Simulation summary

Crystal & System & Theory & Remark & ⁷¹Ga quadrupole coupling constant (C_Q) [MHz] & Electric field gradient asymmetry parameter \\
\hline
non-crystalline Ga-Zn oxide of metal composition Ga:Zn = 1:1 & Ga atom (bonded to 4 O; 2.58 Å from the defect) at interstitial H (charge +1; as a hydroxyl; nearest metals Zn at 2.5 Å, Ga at 2.5 Å, Ga at 2.5 Å, Ga at 2.6 Å and Zn at 2.8 Å) & r2SCAN & such values missed their lab check; a learned potential made the glass; includes a lasting rearrangement of the glass & 8.9 & 0.80 \\
amorphous Ga2O3 & Ga atom (bonded to 5 O; 2.10 Å from the defect) at an O vacancy (charge +2; the missing O was bonded to 4 Ga; nearest metals Ga at 2.1 Å, Ga at 2.1 Å, Ga at 2.3 Å, Ga at 2.4 Å and Ga at 3.1 Å) & r2SCAN & such values missed their lab check; a learned potential made the glass & 18.7 & 0.31 \\